| Formula | Space group | System | Functional | Remark | Surface energy [J/m2] |
|---|---|---|---|---|---|
| alpha-PbF2 | Pnma | (010) surface, 7.8 Å film | PET-MAD-S 1.6 (machine-learned potential) | - | 0.3 |
| SnS2 | Pa-3 | (110) surface, 4.5 Å film | optB88-vdW | - | 0.1 |
| orthorhombic In<sub>3</sub>P<sub>2</sub>As | Imm2, no. 44 | (010) face, 12.6 Å film | PET-OMAD-S (machine-learned potential) | - | 0.7 |
| monoclinic iron sulfarsenide | P2<sub>1</sub>/c, no. 14 | (001) face, 7.9 Å film | PBE+U | doubtful: it includes the strain energy of another functional's geometry | 1.1 |
| LaAgOS | P4/nmm | (100) surface, 16.4 Å film | r2SCAN | - | 1.0 |
| LiSc | P4/nmm | (100) surface, 9.6 Å film | PBEsol | - | 1.0 |
| monoclinic ordered In<sub>0.5</sub>Al<sub>0.5</sub>GaS<sub>3</sub> | Cm, no. 8 | (010) face, 3.7 Å film | PW91 | doubtful: it includes the strain energy of another functional's geometry | 0.4 |
| orthorhombic TaMo<sub>4</sub> | Fmmm, no. 69 | (010) face, 6.8 Å film | EAM (force field) | - | 2.1 |